Within r²SCAN, Ta₄NbS₈ in P6₃/mmc, No. 194 is found to have a nearest neighbours (Ta–S) of 2.45 Å and a nearest neighbours (Nb–S) of 2.51 Å.
Within r²SCAN, Rb₄BaPu₃O₁₂ in Im-3m, No. 229 is found to have a nearest neighbours (Pu–O) of 1.87 Å, a nearest neighbours (Ba–O) of 2.53 Å and a nearest neighbours (Rb–O) of 3.11 Å.
Within r2SCAN+U, FeP₃O₉ in P-1, No. 2 is found to have a nearest neighbours (P–O) of 1.45 Å and a nearest neighbours (Fe–O) of 1.92 Å.
CaLa₂IrO₆ in P2₁/c, No. 14 was studied in r²SCAN, where its nearest neighbours (Ir–O) equals 2.00 Å, its nearest neighbours (Ca–O) equals 2.24 Å and its nearest neighbours (La–O) equals 2.40 Å.
Within r²SCAN, PdTiO₄ in Cmmm, No. 65 is found to have a nearest neighbours (Ti–O) of 1.95 Å and a nearest neighbours (Pd–O) of 1.98 Å.
Within r2SCAN+rVV10, CaYbSbI in R3m, No. 160 is found to have a nearest neighbours (Yb–Sb) of 3.05 Å, a nearest neighbours (Ca–Sb) of 3.07 Å and a nearest neighbours (Yb–I) of 3.35 Å.
Within r²SCAN, VMo₂S₄ in C2/c, No. 15 is found to have a nearest neighbours (Mo–S) of 2.35 Å and a nearest neighbours (V–S) of 2.44 Å.
Y₄SnBi₃ in Pm-3m, No. 221 was studied in r2SCAN+rVV10, where its nearest neighbours (Y–Bi) equals 3.13 Å and its nearest neighbours (Y–Sn) equals 3.13 Å.
Within r2SCAN+rVV10, Li3PuBr8 in C2/m is found to have a nearest neighbours (Li–Br) of 2.63 Å and a nearest neighbours (Pu–Br) of 2.75 Å.
BaIn₃Ga in I4mm, No. 107 was studied in r²SCAN, where its nearest neighbours (In–Ga) equals 2.70 Å and its nearest neighbours (Ba–In) equals 3.71 Å.
Cu₃Co(OH)₆Cl₂ in P2₁, No. 4 was studied in r2SCAN+U, where its nearest neighbours (O–H) equals 0.98 Å, its nearest neighbours (Cu–O) equals 1.97 Å, its nearest neighbours (H–Cl) equals 2.09 Å and its nearest neighbours (Co–O) equals 2.10 Å.
Fe₂MoSi in P4/mmm, No. 123 was studied in r²SCAN, where its nearest neighbours (Fe–Si) equals 2.47 Å and its nearest neighbours (Fe–Mo) equals 2.59 Å.
Within r²SCAN, RbGe in I4₁/acd, No. 142 is found to have a nearest neighbours (Ge–Ge) of 2.57 Å and a nearest neighbours (Rb–Ge) of 3.65 Å.
Within r2SCAN+U, K₂Ni₃F₈ in C2/m, No. 12 is found to have a nearest neighbours (Ni–F) of 1.99 Å and a nearest neighbours (K–F) of 2.53 Å.
NaTlSn2Se4 in P2/m was studied in r2SCAN+rVV10, where its nearest neighbours (Sn–Se) equals 2.76 Å, its nearest neighbours (Na–Se) equals 2.96 Å and its nearest neighbours (Tl–Se) equals 3.14 Å.
Within r²SCAN, Mn₂Pd₆Sb in C2/m, No. 12 is found to have a nearest neighbours (Mn–Pd) of 2.59 Å and a nearest neighbours (Pd–Sb) of 2.71 Å.
Within r2SCAN+rVV10, KTl₂IrCl₈ in P2/m, No. 10 is found to have a nearest neighbours (Ir–Cl) of 2.30 Å, a nearest neighbours (Tl–Cl) of 2.82 Å and a nearest neighbours (K–Cl) of 3.18 Å.
Within r2SCAN+rVV10, C₁₅H₁₅ClN₄O₄ in P-1, No. 2 is found to have a nearest neighbours (C–C) of 1.37 Å and a nearest neighbours (C–Cl) of 1.73 Å.
Within r2SCAN+rVV10, Ca₅Bi₃O in I4/mcm, No. 140 is found to have a nearest neighbours (Ca–O) of 2.21 Å and a nearest neighbours (Ca–Bi) of 3.18 Å.
LuMnF₆ in I4/mmm, No. 139 was studied in r2SCAN+U, where its nearest neighbours (Mn–F) equals 1.87 Å and its nearest neighbours (Lu–F) equals 2.09 Å.
Ag₂CuPuO₆ in C2/m, No. 12 was studied in r²SCAN, where its nearest neighbours (Cu–O) equals 1.84 Å, its nearest neighbours (Pu–O) equals 1.84 Å and its nearest neighbours (Ag–O) equals 2.23 Å.
BaPdAgSn₂ in I-4m2, No. 119 was studied in r²SCAN, where its nearest neighbours (Ag–Sn) equals 2.74 Å, its nearest neighbours (Pd–Sn) equals 2.74 Å and its nearest neighbours (Ba–Pd) equals 3.67 Å.
FeB₂ in Pmmn, No. 59 was studied in r²SCAN, where its nearest neighbours (B–B) equals 1.79 Å and its nearest neighbours (Fe–B) equals 2.04 Å.
Within r²SCAN, Hf₃O₃N₂ in Cm, No. 8 is found to have a nearest neighbours (Hf–O) of 2.02 Å and a nearest neighbours (Hf–N) of 2.03 Å.